Calculated properties

bare β-Si3N4(0001), N atom (bonded to 2 C and Zr, and to Si of the surface; one of 3 alike) of intact adsorbed Zr(NMe2)4, coverage 0.67 per nm² / r2SCAN ΔSCF on r2SCAN+rVV10 geometries (remark: its lab check passed, but had no case like this; the surface is metastable, as it has a lower form; partly dissociated, with a bond stretched by over 18%) / E$_B$(N 1s) (adsorbate-free surface E$_{vac}$ = 0, calibrated to one experimental line) 404.64 eV / N 1s core-level shift with respect to the substrate line 2.00 eV / initial-state contribution to the substrate-referenced nitrogen 1s binding-energy shift 1.81 eV / screening component of the substrate-referenced nitrogen 1s binding-energy shift 0.19 eV